Calculated properties

An O atom (bonded to 1 In, 2 Ga and 1 Zn; 3.11 Å from the defect) at an O vacancy (charge 0; the missing O was bonded to 3 In and 1 Ga; nearest metals In at 1.9 Å, In at 2.0 Å, In at 2.5 Å, Ga at 2.5 Å and Ga at 2.9 Å) in amorphous InGaZnO4 was studied in HSE06 on r2SCAN geometries (remark: such values missed their lab check; a learned potential made the glass), where its NQCC C_Q for ¹⁷O equals -2.08 MHz.